Simulation summary

Rb2LiVBr6 (P-3m1), neutral Rb vacancy, 30-atom cell
functional: r2SCAN
mean outward relaxation of the nearest neighbours around the defect: 0.030 Å
largest displacement of a host atom: 0.072 Å

rhombohedral InSc<sub>4</sub>Y<sub>3</sub>N<sub>8</sub> (R3m, #160), neutral N vacancy (site 3 of 8), 48 atoms per supercell
functional: r2SCAN
mean outward relaxation of the nearest neighbours around the defect: 0.125 Å
largest displacement of a host atom: 0.127 Å

WMoS3Se (Cm), neutral Se-on-S antisite (site 2 of 3), 36-atom cell
functional: r²SCAN+D3(BJ)
mean outward relaxation of the nearest neighbours around the defect: 0.011 Å
largest displacement of a host atom: 0.039 Å

cubic V<sub>4</sub>NbTi (F-43m, #216), neutral vanadium-on-Ti antisite defect, 24 atoms per supercell
functional: r2SCAN
mean outward relaxation of the nearest neighbours around the defect: -0.027 Å
largest displacement of a host atom: 0.035 Å